According to DFT (PBE), cubic ZrZn (space group Pm-3m) has a modulus of rigidity of 48 GPa and a modulus of elasticity in tension of 124 GPa. According to DFT (r2SCAN), BaAg3Ge2 (space group P6/mmm) has a modulus of rigidity of 10 GPa and a modulus of elasticity in tension of 28 GPa. According to DFT (r2SCAN), AuCu3-type YSn3 (space group Pm-3m) has a modulus of rigidity of 14 GPa and a modulus of elasticity in tension of 40 GPa. According to DFT (r2SCAN), trigonal TiVGaN (space group P-3m1) has a modulus of rigidity of 121 GPa and a modulus of elasticity in tension of 298 GPa. At the DFT (PBE) level, hexagonal EuRh3B2 (space group P6/mmm) shows a modulus of rigidity of 99 GPa and a modulus of elasticity in tension of 253 GPa. According to r2SCAN+rVV10, Rb2SnAs2 (space group Ibam) has a modulus of rigidity of 7 GPa and a modulus of elasticity in tension of 19 GPa. At the DFT (r2SCAN) level, NiCu2 (space group Immm) shows a modulus of rigidity of 70 GPa and a modulus of elasticity in tension of 186 GPa. At the DFT (r2SCAN) level, orthorhombic Co2RhSn3 (space group Cmmm) shows a modulus of rigidity of 77 GPa and a modulus of elasticity in tension of 197 GPa. At the DFT (r2SCAN) level, Ni3P-type Ta3Ge shows a modulus of rigidity of 77 GPa and a modulus of elasticity in tension of 206 GPa. At the DFT (r2SCAN) level, EuIrIn4 (space group Cmcm) shows a modulus of rigidity of 30 GPa and a modulus of elasticity in tension of 80 GPa. At the DFT (PBE) level, Pr2Co3Si5 (space group Ibam) shows a modulus of rigidity of 60.9 GPa and a modulus of elasticity in tension of 159 GPa. According to DFT (PBE), orthorhombic Ti3B4 (space group Immm) has a modulus of rigidity of 215 GPa and a modulus of elasticity in tension of 489 GPa. At the DFT (r2SCAN) level, BaAgSb (space group P63/mmc) shows a modulus of rigidity of 29 GPa and a modulus of elasticity in tension of 70 GPa. At the DFT (r2SCAN) level, tetragonal lithium hexafluorobismuthate (LiBiF6) (space group P42/m) shows a modulus of rigidity of 4.1 GPa and a modulus of elasticity in tension of 11 GPa. According to DFT (r2SCAN), hexagonal La3Ir2PtZn3 (space group P-62m) has a modulus of rigidity of 28 GPa and a modulus of elasticity in tension of 77 GPa. According to DFT (r2SCAN), cadmium metagermanate ilmenite (space group R-3) has a modulus of rigidity of 61 GPa and a modulus of elasticity in tension of 163 GPa. At the DFT (r2SCAN) level, rhombohedral WIr2B3 (space group R32) shows a modulus of rigidity of 152.1 GPa and a modulus of elasticity in tension of 396 GPa. At the r2SCAN+rVV10 level, monoclinic Ga2SO2F4(SO4)2 (space group Cm) shows a modulus of rigidity of 18.4 GPa and a modulus of elasticity in tension of 47.2 GPa. According to DFT (PBE), rhombohedral LuSF (space group R-3m) has a modulus of rigidity of 39 GPa and a modulus of elasticity in tension of 101 GPa. According to DFT (r2SCAN), tetragonal KTlCl4 (space group I41/a) has a modulus of rigidity of 6 GPa and a modulus of elasticity in tension of 16 GPa. At the DFT (r2SCAN) level, cubic Cs2AgLaCl6 (space group Fm-3m) shows a modulus of rigidity of 9 GPa and a modulus of elasticity in tension of 23 GPa. At the r2SCAN+rVV10 level, monoclinic Rb3LiBe4As4 (space group P21/m) shows a modulus of rigidity of 12 GPa and a modulus of elasticity in tension of 30 GPa. According to DFT (PBE), orthorhombic PrRe2B6 (space group Immm) has a modulus of rigidity of 149 GPa and a modulus of elasticity in tension of 374 GPa. At the r2SCAN+rVV10 level, tetragonal Eu4BiSbO (space group I4mm) shows a modulus of rigidity of 27.4 GPa and a modulus of elasticity in tension of 69 GPa. According to DFT (PBE), tetragonal Li2Ni5Ga (space group I4/mmm) has a modulus of rigidity of 54 GPa and a modulus of elasticity in tension of 141 GPa. According to DFT (PBE), monoclinic Li2SnS3 (space group C2/m) has a modulus of rigidity of 28 GPa and a modulus of elasticity in tension of 68 GPa. At the DFT (r2SCAN) level, monoclinic Os2SbAsTe2 (space group P21) shows a modulus of rigidity of 92 GPa and a modulus of elasticity in tension of 225 GPa. According to r2SCAN+rVV10, hexagonal TlAuSe (space group P63/mmc) has a modulus of rigidity of 15 GPa and a modulus of elasticity in tension of 40.8 GPa. According to DFT (PBE), orthorhombic Sm2Zn7 (space group Cmcm) has a modulus of rigidity of 17.3 GPa and a modulus of elasticity in tension of 48 GPa. At the DFT (r2SCAN) level, hexagonal CaAuSi (space group P-6m2) shows a modulus of rigidity of 27 GPa and a modulus of elasticity in tension of 69 GPa. At the DFT (r2SCAN) level, hexagonal LuCo3B2 (space group P6/mmm) shows a modulus of rigidity of 144.8 GPa and a modulus of elasticity in tension of 357 GPa. At the DFT (r2SCAN) level, Zr4MoSiB2 (space group I4/mcm) shows a modulus of rigidity of 84 GPa and a modulus of elasticity in tension of 213 GPa.